At the r2SCAN level, a (001)-oriented orthorhombic Mo₆TaW₅ surface (Immm, #71) (film thickness 13.4 Å) shows a DOS within ~0.2 eV of EF of 0.578 states/eV per atom.
According to r2SCAN, a (112̄0)-oriented hexagonal Co₃Mn surface (P6̄m2, #187) (film thickness 7.3 Å) has a DOS within ~0.2 eV of EF of 0.734 states/eV per atom, a spin polarisation of the electronic states near the Fermi level of -55.69 % and a maximum site-projected spin moment of 4.125 μ_B.
At the PBEsol level, rhombohedral C₄Hf₂MoNb (R3m, #160) shows a DOS within ~0.2 eV of EF of 0.326 states/eV per atom.
According to PBEsol, a (100)-oriented monoclinic Al₆Co₂Ni₃Ru surface (P2/m, #10) (film thickness 12.1 Å) has a DOS within ~0.2 eV of EF of 0.524 states/eV per atom, a spin polarisation of the electronic states near the Fermi level of 0.92 % and a maximum site-projected spin moment of 0.127 μ_B.
At the r2SCAN+rVV10 level, Sr2FeReO6 (I4/m) (remark: doubtful) shows a DOS within ~0.2 eV of EF of 0.247 states/eV per atom, a spin polarisation of the electronic states near the Fermi level of -100 % and a maximum site-projected spin moment of 3.852 μ_B.
At the HSE06 level, tetragonal Au₄Cu₄In (I4/m, #87) shows a DOS within ~0.2 eV of EF of 0.193 states/eV per atom.
According to PBEsol, a (100)-oriented tetragonal Pd₂Y₃ surface (P4/mbm, #127) (film thickness 15.4 Å) has a DOS within ~0.2 eV of EF of 0.977 states/eV per atom.
At the HSE06 level, a (112̄0)-oriented rhombohedral Cu₂GaNiSc₄ surface (R3̄m, #166) (film thickness 6.8 Å) shows a DOS within ~0.2 eV of EF of 0.548 states/eV per atom.
At the PBEsol level, a (110)-oriented tetragonal Hf₄MnRh₃ surface (P4/mmm, #123) (film thickness 6.8 Å) shows a DOS within ~0.2 eV of EF of 0.899 states/eV per atom, a spin polarisation of the electronic states near the Fermi level of -19.21 % and a maximum site-projected spin moment of 2.254 μ_B.
According to r2SCAN+D3(BJ)-ATM, a (010)-oriented monoclinic CLa₆O₅ surface (C2/m, #12) (film thickness 10.9 Å) has a DOS within ~0.2 eV of EF of 0.601 states/eV per atom.
According to LDA, the (100) surface of BaAuNiSn2 (P4/nmm) (4.7 Å film) (remark: doubtful) has a DOS within ~0.2 eV of EF of 0.517 states/eV per atom.
At the PBEsol level, a (010)-oriented monoclinic Ca₂InPt₂ surface (C2/c, #15) (film thickness 8.5 Å) shows a DOS within ~0.2 eV of EF of 0.451 states/eV per atom.
According to r2SCAN, a (101̄1)-oriented rhombohedral Al₄Pt₂Ru surface (R3̄m, #166) (film thickness 10.8 Å) has a DOS within ~0.2 eV of EF of 0.373 states/eV per atom.
According to r2SCAN+D3(BJ), an atomically thin sheet of 1T-S₂Ta (P3̄m1, #164) (2 layers thick) has a DOS within ~0.2 eV of EF of 0.516 states/eV per atom.
At the HSE06 level, a (101̄1) thin film of Ag₂Pd₇ (approx. thickness: 11 Å, orientation: {311} (parent cubic basis)) shows a DOS within ~0.2 eV of EF of 0.795 states/eV per atom.
At the PBEsol level, a (110)-oriented tetragonal Au₈Sn surface (I4/mmm, #139) (film thickness 12.5 Å) shows a DOS within ~0.2 eV of EF of 0.342 states/eV per atom.